DFT results

r2SCAN+SOC run on intermetallic Mg4YPt5 [P4/mmm], neutral Vac_Pt center (site 1 of 3), 40-atom supercell, referenced to the pure elements (remark: doubtful: it includes the strain energy of another functional's geometry) finished: defect formation enthalpy ΔH_f = 1.9 eV
r2SCAN+SOC run on TiNb4TaC6 (titanium niobium tantalum carbide) [P1], neutral Vac_Nb center (site 4 of 4), 36-atom supercell, referenced to the pure elements (remark: doubtful: it includes the strain energy of another functional's geometry) finished: defect formation enthalpy ΔH_f = 4.9 eV
PBEsol run on intermetallic BaGaAl [P3m1], neutral Vac_Al center, 54-atom supercell, referenced to the pure elements finished: defect formation enthalpy ΔH_f = 1.3 eV
r²SCAN run on Cd2HgSeTe2 [P3m1], neutral Hg-on-Cd antisite (next to 3 Se and 1 Te), 36-atom cell, from the pure elements finished: defect formation enthalpy ΔH_f = 1.0 eV
LDA run on In2Ga3P5 (indium gallium phosphide) [C2], neutral P_i center, 30-atom supercell, referenced to the pure elements (remark: doubtful: it includes the strain energy of another functional's geometry) finished: defect formation enthalpy ΔH_f = 3.0 eV
BEEF-vdW run on intermetallic W3MoRu12 [Pmm2], neutral W_Ru center (site 2 of 8), 32-atom supercell, referenced to the pure elements (remark: doubtful: it includes the strain energy of another functional's geometry) finished: defect formation enthalpy ΔH_f = 0.7 eV
rVV10 run on NbWS4 (niobium tungsten sulfide) [R3m], neutral Vac_S center (site 7 of 8), 36-atom supercell, referenced to the pure elements finished: defect formation enthalpy ΔH_f = 3.5 eV
r²SCAN run on TiV2MoN4 (titanium vanadium molybdenum nitride) [P3m1], neutral Va_V center (site 2 of 2), 32-atom supercell, referenced to the pure elements finished: defect formation enthalpy ΔH_f = 2.4 eV
PBEsol run on intermetallic V4MoAl [P4/mmm], neutral C_i center, 24-atom supercell, referenced to the pure elements finished: defect formation enthalpy ΔH_f = 0.3 eV
rev-vdW-DF2 run on intermetallic CaIrSn [P31m], neutral Vac_Ir center (next to 3 Ca and 6 Sn), 27-atom supercell, referenced to the pure elements (remark: doubtful: it includes the strain energy of another functional's geometry) finished: defect formation enthalpy ΔH_f = 1.1 eV
PBEsol run on intermetallic CaCu12 [C2/m], neutral C_i center, calcium-rich, 26 atoms/cell finished: defect formation enthalpy ΔH_f = 2.0 eV
mBEEF run on TiTaCu2Ge4 (titanium tantalum copper germanide) [P4mm], neutral Vac_Ta center, 32-atom supercell, referenced to the pure elements (remark: doubtful: it includes the strain energy of another functional's geometry) finished: defect formation enthalpy ΔH_f = 2.2 eV
vdW-DF-cx run on intermetallic Ti2FeIr [P4/mmm], neutral Vac_Fe center, 32-atom supercell, referenced to the pure elements (remark: doubtful: it includes the strain energy of another functional's geometry) finished: defect formation enthalpy ΔH_f = 1.4 eV
PBEsol run on LaScFe2O6 (lanthanum scandium iron oxide) [R3], neutral Sc_Fe center (site 1 of 2), 40-atom supercell, referenced to the pure elements (remark: doubtful) finished: defect formation enthalpy ΔH_f = -5.2 eV
rVV10 run on TiSnSe2Te2 [P2/m], neutral Sn-on-Ti antisite, 24-atom cell, from the pure elements finished: defect formation enthalpy ΔH_f = 2.1 eV
MS-PBEl run on Ca2VO3 (calcium vanadium oxide) [C2/m], neutral Va_Ca center, 48-atom supercell, referenced to the pure elements (remark: doubtful: it includes the strain energy of another functional's geometry) finished: defect formation enthalpy ΔH_f = 2.4 eV